| crystal | symmetry | theory | remark | top zone-centre optical mode [cm-1] |
|---|---|---|---|---|
| Li2CP2 | I4/mmm | WC | without LO-TO splitting | 1210 |